Calculations on La6NiGa2 [P-62m] with DFT (r2SCAN) yield an electric field gradient Vzz at Ni of 7.12 ×10²¹ V/m², a Ni-site field-gradient asymmetry parameter of 0.00, a Ni quadrupolar coupling magnitude of 27.9 MHz, a highest nuclear quadrupole resonance frequency of nickel of 13.9 MHz, an electric field gradient Vzz at Ga of 5.96 ×10²¹ V/m² and a Ga-site field-gradient asymmetry parameter of 0.00.